r²SCAN+rVV10 run on SiF4(ads) on Si0.5Ge0.5(100)-(2×1)-H, with two H per dimer, one on each atom, coverage 0.82 per nm², intact (remark: one random arrangement of the alloy) finished: shortest nonbonded distance from adsorbate F to surface Ge = 3.33 Å, largest change in Si-F bond length on adsorption = 0.005 Å
r²SCAN+rVV10 run on HF/Ge(100)-p(2×2), clean surface with buckled dimers, coverage 0.78 per nm², intact finished: shortest nonbonded distance from adsorbate F to surface Ge = 2.63 Å, largest change in F-H bond length on adsorption = 0.020 Å